{"formula": "ZnCdSe2", "sg": "P-4m2", "xc": "SCAN0", "remark": "doubtful: it includes the strain energy of another functional's geometry", "alloy formation enthalpy from the F4̄3m parent compounds ZnSe and CdSe [meV per atom]": 13.93}